* HfZr3Se6S2, sheet: DFT (PBEsol) hole effective mass (harmonic mean over directions) 0.167 m₀
* Cs2PtC2 (P-3m1): AM05 (remark: doubtful) hole effective mass (harmonic mean over directions) 0.361 m₀
* HfTiI8 (P2, monoclinic): mBJ hole effective mass (harmonic mean over directions) 0.746 m₀
* orthorhombic MgSiN2, ε_biax = +2% in the (010) plane, all other strains zero: PBE+D3 hole effective mass (harmonic mean over directions) 1.429 m₀
* cubic CsSnBr3 (Pm-3m), -2% uniaxial strain along [110]: PBE+D3(BJ) hole effective mass (harmonic mean over directions) 0.047 m₀, strain-induced change in total energy 0.900 meV atom⁻¹, σ (uniaxial, tension positive) -0.352 GPa
* In2Ga2AlP5 (R3m, rhombohedral), -3.6% (0001) biaxial strain: r2SCAN meta-GGA hole effective mass (harmonic mean over directions) 0.314 m₀, strain-induced change in total energy 34.06 meV atom⁻¹, average in-plane stress (tensile positive) -7.003 GPa
* Pb2Zn2S3Se (P3m1, trigonal): DFT (PBEsol) hole effective mass (harmonic mean over directions) 0.514 m₀
* CsRbTeI6 (F-43m, cubic), +1.5% [001] uniaxial strain: DFT (PBE) (remark: doubtful) hole effective mass (harmonic mean over directions) 0.922 m₀
* W3MoSe6Te2 (P3m1, trigonal), ε_biax = +1.5% in the (0001) plane, all other strains zero: rev-vdW-DF2 hole effective mass (harmonic mean over directions) 0.865 m₀
* PbZrO3 (I4/m, tetragonal): DFT (PBEsol) hole effective mass (harmonic mean over directions) 1.124 m₀
* Sr2ZrTiO6 (I4/m, tetragonal), -0.75% [110] uniaxial strain: r2SCAN meta-GGA (remark: doubtful) hole effective mass (harmonic mean over directions) 1.924 m₀
* NbSe2Br2 (C2/m, monoclinic), +3.6% (001) biaxial strain: r2SCAN+D3(BJ)-ATM (remark: doubtful) hole effective mass (harmonic mean over directions) 1.554 m₀